C2/c Y2SiO5(10-1) on Pnma YF3(010) by r2SCAN+rVV10 with HSE06 band edges => VBO (Y2SiO5 − YF3) 3.40 eV, CBO (Y2SiO5 − YF3) -0.350 eV
GaP (110) (F-43m)/CsBr (110) (Pm-3m) stack by r2SCAN+rVV10 with HSE06 band edges => VBO (GaP − CsBr) 2.09 eV, CBO (GaP − CsBr) -1.26 eV
I-4 Ti3Ge(110) on F-43m GaSb(110) by r2SCAN+rVV10 (remark: this method failed a lab check: work of separation) => W_sep 1.92 J m⁻²
Nd2 Sc1 Si2(221) slab (P4/mbm, no. 127) by r2SCAN => surface formation energy 1.30 J m⁻²
Pt3Si (10-1) (C2/m)/ZnS (110) (F-43m) interface by r2SCAN+rVV10 (remark: this method failed a lab check: work of separation) => W_sep 1.45 J m⁻²
KF (100) (Fm-3m)/SrO (100) (Fm-3m) interface by r2SCAN+rVV10 => W_sep 0.884 J m⁻², minimum interfacial distance 2.60 Å, interface dipole barrier -1.10 eV
Cd (0001) (P63/mmc)/SrCaGe (100) (Pnma) interface by r2SCAN+rVV10 (remark: this method failed a lab check: work of separation) => W_sep 1.03 J m⁻²
Rh (111) (Fm-3m)/BaAgP (11-20) (P63/mmc) interface, lattice match 2 by r2SCAN+rVV10 (remark: this method failed a lab check: work of separation) => W_sep 2.66 J m⁻²